Computed values

Ag3SbS4 (Pmn21); r2SCAN with spin–orbit coupling; valence spin splitting 0.00 meV; valence spin splitting coefficient α 0.08 eV Å; conduction spin splitting 0.00 meV; conduction spin splitting coefficient α 0.07 eV Å
TlNa$_{5}$Br$_{6}$ (C2/m, #12); r2SCAN with spin–orbit coupling; valence spin splitting 0.00 meV; valence spin splitting coefficient α 0.00 eV Å; conduction spin splitting 0.00 meV; conduction spin splitting coefficient α 0.00 eV Å